Computed values

DFT (r2SCAN) gives amorphous Si95K5 oxide (remark: a learned potential made the glass) a low-frequency dielectric constant of 4.089.
DFT (r2SCAN) gives amorphous 75.8HfO₂–24.2Al₂O₃ (mol%) (remark: a learned potential made the glass) a low-frequency dielectric constant of 15.351.
DFT (r2SCAN) gives amorphous 87.6ZrO₂–12.4Ta₂O₅ (mol%) (remark: a learned potential made the glass) a low-frequency dielectric constant of 23.818.
DFT (r2SCAN) gives amorphous 53SnO₂–31ZnO–16WO₃ (mol%) (remark: a learned potential made the glass) a low-frequency dielectric constant of 15.550.
DFT (r2SCAN) gives amorphous Si73Al27 oxynitride with 36% N (remark: a learned potential made the glass) a low-frequency dielectric constant of 6.527.
DFT (r2SCAN) predicts that amorphous Si65Ca25B10 oxide (remark: a learned potential made the glass) has a low-frequency dielectric constant of 5.860.
DFT (r2SCAN) predicts that amorphous 40.8Al₂O₃–59.2ZrO₂ (mol%) (remark: a learned potential made the glass) has a low-frequency dielectric constant of 14.955.
DFT (r2SCAN) predicts that a-Hf₀.₆₂La₀.₂₂Si₀.₁₆O₁.₃₉₈N₀.₃₂₈ (remark: a learned potential made the glass) has a low-frequency dielectric constant of 20.260.
DFT (r2SCAN) predicts that amorphous 69.1SiO₂–26.2ZrO₂–4.7Al₂O₃ (mol%) (remark: a learned potential made the glass) has a low-frequency dielectric constant of 6.868.
DFT (r2SCAN) predicts that amorphous 62.8SnO₂–30.9HfO₂–6.4In₂O₃ (mol%) (remark: a learned potential made the glass) has a low-frequency dielectric constant of 16.436.
DFT (r2SCAN) gives amorphous Hf79Ta11Al10 oxide (remark: a learned potential made the glass) a low-frequency dielectric constant of 18.002.
DFT (r2SCAN) predicts that a-Si₀.₅₈Ba₀.₂₁La₀.₂₁O₀.₈₇₈N₀.₅₃₈ (remark: a learned potential made the glass) has a low-frequency dielectric constant of 13.425.
DFT (r2SCAN) gives amorphous Si62Zr23B15 oxide (remark: a learned potential made the glass) a low-frequency dielectric constant of 6.108.
DFT (r2SCAN) predicts that amorphous 83.7SiO₂–16.3Al₂O₃ (mol%) (remark: a learned potential made the glass) has a low-frequency dielectric constant of 4.582.
DFT (r2SCAN) gives amorphous Sn45Zn23W20In12 oxide (remark: a learned potential made the glass) a low-frequency dielectric constant of 15.094.
DFT (r2SCAN) predicts that amorphous 58.2Al₂O₃–23.6Na₂O–18.2SiO₂ (mol%) (remark: a learned potential made the glass) has a low-frequency dielectric constant of 7.516.
DFT (r2SCAN) predicts that amorphous 69.5Ta₂O₅–20.3BaO–10.2TiO₂ (mol%) (remark: a learned potential made the glass) has a low-frequency dielectric constant of 18.641.
DFT (r2SCAN) gives amorphous Al59Si41 oxynitride with 12% N (remark: a learned potential made the glass) a low-frequency dielectric constant of 6.467.
DFT (r2SCAN) gives a-Si₀.₅₁Al₀.₃₉Zr₀.₁O₀.₉₂₁N₀.₅₈₉ (remark: a learned potential made the glass) a low-frequency dielectric constant of 8.889.
DFT (r2SCAN) gives amorphous B55Zr21Si18Al6 oxynitride with 39% N (remark: a learned potential made the glass) a low-frequency dielectric constant of 8.512.
DFT (r2SCAN) gives amorphous 64HfO₂–27ZrO₂–9SiO₂ (mol%) (remark: a learned potential made the glass) a low-frequency dielectric constant of 18.945.
DFT (r2SCAN) gives a-Zr₀.₆₁Sr₀.₃₉O₀.₆₇₅N₀.₆₂₃ (remark: a learned potential made the glass) a low-frequency dielectric constant of 19.829.
DFT (r2SCAN) predicts that amorphous 29In₂O₃–51.6SnO₂–19.4WO₃ (mol%) (remark: a learned potential made the glass) has a low-frequency dielectric constant of 15.520.
DFT (r2SCAN) gives amorphous 43.6In₂O₃–49.6SnO₂–6.8Ga₂O₃ (mol%) (remark: a learned potential made the glass) a low-frequency dielectric constant of 16.284.